Within HSE06 ΔSCF on r2SCAN+rVV10 geometries, a surface C atom (bonded to 3 H, and to B of the adsorbate; 1.2 Å above the adsorbate-free surface's top heavy atom) beside reacted BCl3 (split into CH3BCl2 (with CH3 from the slab, with no bond to the surface) and Cl (on Si)) on a-SiO2 (4.1 Si-CH3/nm²) (areal coverage of 0.69 per square nanometer) (remark: its lab check passed, but had no case like this; one small patch, and a learned potential made the glass; other products may be lower) is found to have a core-level C 1s binding energy (from the vacuum level of the adsorbate-free surface, calibrated to one measured line) of 289.49 eV. Within r2SCAN ΔSCF on r2SCAN+rVV10 geometries, a C atom (bonded to H and 2 C, and to Ru of the surface; one of 4 alike) of intact adsorbed CpH on clean RuAl(110) slab (areal coverage of 1.00 per square nanometer) (remark: its lab check passed, but had no case like this) is found to have a core-level C 1s binding energy (from the Fermi level, calibrated to one measured line) of 283.69 eV. Within r2SCAN ΔSCF on r2SCAN+rVV10 geometries, a C atom (in CH3S; bonded to 3 H and S) of reacted MeSH (split into CH3S (on Si) and H (on Si)) on pristine p(2×2)-reconstructed Si(100) with buckled dimers (areal coverage of 0.85 per square nanometer) (remark: its lab check passed, but had no case like this; other products may be lower) is found to have a core-level C 1s binding energy (from the vacuum level of the adsorbate-free surface, calibrated to one measured line) of 290.10 eV. A surface C atom (bonded to 5 Ti; level with the surface's top heavy atom; one of 13 alike) of clean TiC(100) slab was studied in PBEsol ΔSCF on r2SCAN+rVV10 geometries (remark: its lab check passed, but had no case like this), where its core-level C 1s binding energy (from the Fermi level, calibrated to one measured line) equals 281.87 eV and its core-level C 1s binding-energy shift (relative to the substrate's own line) equals -0.21 eV. Within HSE06 ΔSCF on r2SCAN+rVV10 geometries, a C atom (bonded to 2 F, and to O of the surface) of intact adsorbed CF2 on hydroxylated alpha-phase Al2O3 (0001) with 15.3 × 10¹⁴ bridging OH groups per cm² (areal coverage of 0.73 per square nanometer) (remark: its lab check passed, but had no case like this) is found to have a core-level C 1s binding energy (from the vacuum level of the adsorbate-free surface, calibrated to one measured line) of 293.33 eV. A C atom (in C5HF6O2; bonded to O and 2 C; one of 2 alike) of reacted hexafluoroacetylacetone (enol) (split into C5HF6O2 (on Mo) and H (on O)) on (110) surface of molybdenum with a 2×1 superstructure of oxygen in threefold hollows at half-monolayer coverage (areal coverage of 0.89 per square nanometer) was studied in RPBE ΔSCF on r2SCAN+rVV10 geometries (remark: its lab check passed, but had no case like this; other products may be lower), where its core-level C 1s binding energy (from the Fermi level, calibrated to one measured line) equals 284.70 eV. A C atom (in C6H7; bonded to 3 H and C) of reacted Pt(MeCp)Me3 (split into C2H6Pt (on Ru), C6H7 (on Ru) and CH3 (on Ru)) on clean (0001) surface of ruthenium (areal coverage of 0.99 per square nanometer) was studied in PBEsol ΔSCF on r2SCAN+rVV10 geometries (remark: its lab check passed, but had no case like this; other products may be lower), where its core-level C 1s binding energy (from the Fermi level, calibrated to one measured line) equals 284.36 eV. Within PBEsol ΔSCF on r2SCAN+rVV10 geometries, a C atom (in C2H5; bonded to 3 H and C) of reacted AlEt3 (split into C4H10Al (on Ir and O) and C2H5 (on O)) on 0.25 ML O(fcc)/Ir(111)-(2×2) (areal coverage of 0.98 per square nanometer) (remark: its lab check passed, but had no case like this; other products may be lower) is found to have a core-level C 1s binding energy (from the Fermi level, calibrated to one measured line) of 284.06 eV. Within r2SCAN ΔSCF on r2SCAN+rVV10 geometries, a C atom (in C6H16N, which has no bond to the surface; bonded to 3 H and C; one of 3 alike) of reacted NEt3 (turned into C6H16N (with H from the slab, with no bond to the surface)) on TiN(111) with a complete O monolayer at the would-be N positions and 1/3 ML of H bound to O (areal coverage of 1.08 per square nanometer) (remark: its lab check passed, but had no case like this; an idealized termination; other products may be lower; the hole is probably overscreened in this small cell; a charge-transfer final state, so the main line may lie higher) is found to have a core-level C 1s binding energy (from the Fermi level, calibrated to one measured line) of 286.53 eV. Within HSE06 ΔSCF on r2SCAN+rVV10 geometries, a C atom (bonded to 3 H and In; one of 2 alike) of intact adsorbed InMe3 on hydroxylated monoclinic HfO2(-111) surface (2.3 terminal OH/nm², 2.3 bridging OH/nm²) (areal coverage of 0.76 per square nanometer) (remark: its lab check passed, but had no case like this) is found to have a core-level C 1s binding energy (from the vacuum level of the adsorbate-free surface, calibrated to one measured line) of 288.76 eV. A C atom (in C4H10Ga; bonded to 2 H, C and Ga, and to W of the surface) of reacted GaEt3 (split into C4H10Ga (on W) and C2H5 (on W)) on clean (110) surface of tungsten (areal coverage of 0.88 per square nanometer) was studied in r2SCAN ΔSCF on r2SCAN+rVV10 geometries (remark: its lab check passed, but had no case like this; other products may be lower), where its core-level C 1s binding energy (from the Fermi level, calibrated to one measured line) equals 283.60 eV. Within RPBE ΔSCF on r2SCAN+rVV10 geometries, a C atom (bonded to 2 F and C) of intact adsorbed hexafluorobutadiene on clean (001) face of TiSi2 in the C54 structure (areal coverage of 0.64 per square nanometer) (remark: its lab check passed, but had no case like this; the thin slab distorts; the surface is metastable, as it has a lower form; at best metastable, as a reacted form is lower) is found to have a core-level C 1s binding energy (from the Fermi level, calibrated to one measured line) of 288.88 eV.